Q: What does HSE give for Al₄NP₂Sb (space group Pmm2) (in the unit cell of Ga₄NP₂Sb)?
A: The density of states within about 0.2 eV of the Fermi level is 0.044 states/eV per atom.

Q: What does DFT-LDA give for Rb₂PdPtO₄ (space group Amm2) (under biaxial strain of +1.2% in the (100) plane)?
A: The density of states within about 0.2 eV of the Fermi level is 0.738 states/eV per atom, the energy relative to the unstrained cell is 1.209 meV/atom and the mean in-plane stress, positive in tension is 0.853 GPa.